Computed values

| compound | space group | functional | colour CIELAB (L*) | colour CIELAB (a*) | colour CIELAB (b*) | colour CIELAB (C*) |
|---|---|---|---|---|---|---|
| Ca4 Mg1 Pd3 | I4/mcm, tetragonal | r2SCAN | 81 | 1 | 12 | 12 |
| N1 Ni6 Pd2 | Fm3̄m, cubic | r2SCAN | 83 | 2 | 2 | 3 |